Simulation summary

| Crystal | Symmetry | Functional | Remark | Energy of mixing from VWN2 and TiWN2 in the Imm2 structure [meV/atom] |
|---|---|---|---|---|
| Ti2VW3N6 | Imm2 | DFT (PBEsol) | doubtful: it includes the strain energy of another functional's geometry | -5.804 |